First-principles data

2H-WS2, Mo(W)–H(i), 2H polytype, at the measured lattice, charge 0, Cs symmetry, atom: the defect's H, with 1 S as neighbours by r2SCAN → ωE (stiffest axis, all other atoms clamped) 2002 cm-1, single-atom vibrational frequency along the axis of intermediate stiffness with all other atoms frozen 667 cm-1, Einstein wavenumber along the softest principal axis (all other atoms fixed) 589 cm-1
rearranged form of bare β-Si3N4(0001), after replacing 2.7 N per nm² by 3 Br each, removal of one surface atom as SiBr4(g), 1.50 nm² cell by r2SCAN+rVV10 (remark: not checked against measurements; a rebuilt layer, which a real surface needn't reach; an upper bound) → minimum removal energy over the sites sampled, any ligands coming from the surface 2.59 eV
alpha-Al2O3, Ge(Al)–O(i), charge 0, spin 1/2, about C1 symmetry, nucleus: Al with 6 O at 1.82 to 2.13 Å, 1.85 Å from the atom with the most spin by r2SCAN on HSE06 geometries (remark: this charge is never the stable one; the isotropic part lacks core polarization) → a_iso(²⁷Al) -14.4 MHz, ²⁷Al dipolar hyperfine coupling b (A∥ = a_iso + 2b) 0.75 MHz
aqueous [WO3(C2H4O2)(H2O)]²⁻, distorted octahedral, singlet, ligand bound by 2 alcohol O; ligand, in any protonation state: ethylene glycol by ωB97M-V/SMD//B3LYP-D4 with no outer waters → lowest Wiberg bond order from W to the ligand's alcohol O 0.51, highest Wiberg bond order from W to the ligand's alcohol O 0.53, smallest W–O Wiberg index among the oxo groups 1.33, highest W–oxo Wiberg bond order 1.44, W–OH2 Wiberg bond index 0.09
bilayer of α-In2Se3-type Ga2Te3 (fourfold side down) in AbBcA BcCaB stacking, stacking listed bottom to top, anions in uppercase by r2SCAN+rVV10 (remark: not checked against measurements; rough, as the gap is nearly or fully closed; a layer's own planes slip at some shifts, so it may keep its form only by symmetry) → potential step (top vacuum minus bottom vacuum) -1256.7 mV, electron transfer from the bottom layer to the top layer -11.58 ×10¹² cm⁻²
the aqueous cleavage of the Si-O bond of Si(OH)3-OSi(NH2)3 (a cluster model of silicon oxynitride) by water, 3 further explicit waters, in pure water, associative path by ωB97M-V/C-PCM//B3LYP-D4 (remark: this method missed its lab check) → largest free energy barrier at 25 °C measured from the reactants or any preceding minimum 83.5 kJ/mol, log10 of the Eyring rate constant per bond (s⁻¹) in pure water at 25 °C -1.8
rutile TiO2 (P4_2/mnm), point defect Tc(Ti), charge -1, S = 1, approximately D2h symmetry by DD-PBE0 on HSE06 geometries → spin population summed over all O atoms 0.34 electrons, spin population summed over all Tc atoms 1.63 electrons, spin population summed over all Ti atoms 0.03 electrons
one helium atom introduced into the amorphous Ta4N5 structure, in one cell, at the highest saddle of the easiest endless path, with nearby atoms N 1.95, N 1.96, Ta 2.15, N 2.19, N 2.23, Ta 2.28, Ta 2.63, Ta 2.71 Å away, without zero-point energy by RPBE on rescaled r2SCAN geometries (remark: not checked against measurements; a cell of the glass isn't fully settled; the settled glass's own saddles weren't calculated, which makes the barrier unsure; for H in metallic glasses such barriers are mostly above the measured ones; a learned potential made the glass) → EP per atom, from He gas 3.16 eV, activation energy for diffusion 2.11 eV
step HCOOH* → CHOH* + O* on hfac-precovered Ir(111) (1.9 hfac/nm²), 1.61 nm² cell, hfac: hexafluoroacetylacetonate by RPBE//rev-vdW-DF2 (remark: not checked against measurements) → ΔEr (each adsorbed species calculated separately) 0.89 eV
splitting of surface-bound PO into adsorbed oxygen and phosphorus atoms on Pt(111) by harmonic transition-state theory on optB88-vdW//rev-vdW-DF2 (remark: the same calculation in rev-vdW-DF2 missed its lab check on barriers) → 200 °C forward rate constant, log10(k/s⁻¹) -10.2, 300 °C forward rate constant, log10(k/s⁻¹) -6.2, 400 °C forward rate constant, log10(k/s⁻¹) -3.4, log10 of the site-normalized backward rate constant in s⁻¹ at unit coverages, 300 °C 3.4
TiSi (Pnma), Zn in solid solution, chemical potentials bounded by the elemental phases or spontaneous vacancy formation, competing compounds not considered by PBEsol on r2SCAN geometries (remark: not checked against measurements) → Ti-rich equilibrium activation enthalpy of interstitial diffusion, with its most stable site as the zero of energy 6.17 eV, Si-rich equilibrium activation enthalpy of interstitial diffusion, with its most stable site as the zero of energy 4.46 eV
elementary step AlH3F* + RuF4* → RuHF4* + AlH2F* on Al/Ru-terminated RuAl(110) by rev-vdW-DF2 (remark: this method puts whole depositions too far uphill) → ΔEr (each adsorbed species calculated separately) -0.23 eV
Sc/W co-substituted Pca2₁ ZrO2 (Sc on 12.5% of cation sites, W on 6.25% of cation sites), stress-free, one SQS (Zr26Sc4W2O64), homogeneous switching, polar layers become spacers and spacers become polar by PBEsol (remark: not checked against measurements) → end-point energy difference of the switching path (final minus initial) at fixed dopant arrangement -2.0 meV per formula unit, spontaneous polarization Ps (half the switched charge along c) 49.9 μC/cm2
organosilicate glass (SiCOH) with one methyl group to three Si (modelled as Si30C10O55H30), reaction Si-CH3 + HBr → Si-Br + CH4 of one molecule with one Si-CH3 bond, at one 1.83 Å bond picked for a low transition state, with the attacked Si bonded to 3 O and 1 C, and the leaving C to 3 H and 1 Si at angles of 110°, 110° and 112° to the bond, at the transition state by r2SCAN+rVV10 (remark: the glass is a bond-switching model) → imag. freq. (rest of host fixed) 248 cm-1, interatomic distance from the attacked Si center to the leaving-group C 2.19 Å, d(Si–Br) between the attacked atom and the Br from the molecule 3.01 Å, separation between the incoming molecule's Br and the transferred H 2.01 Å, C(leaving)–H(transferred) distance 1.22 Å
Ti3SiC2 (P6_3/mmc), Zr diffusion via vacancies, Si-site substitutional–vacancy pair, vacancy also on the Si site by r2SCAN (remark: not checked against measurements; activation energies built on it missed their lab check) → migration energy in the (001) plane 1.08 eV, highest transition-state energy among the impurity hops, referenced to the ground-state impurity–vacancy complex 1.08 eV
reactant complex (RC) for the ligand-exchange reaction Al(C2H5)3 + SiCl(CH3)3 → Al(C2H5)2Cl + Si(CH2CH3)(CH3)3 in the gas phase, spin singlet by PW6B95-D3(BJ)//ωB97X-D3(BJ) (remark: not checked against measurements) → enthalpy relative to the separated reactants at 298 K -43.3 kJ/mol